Calculations on interstitial B at the (011) twin boundary in MnP-type NiSi (1.51 solute atoms per nm²) with RPBE (remark: not checked against measurements) yield a most-stable-site segregation energy, bulk NiSi same-site reference, negative when bound of -0.45 eV.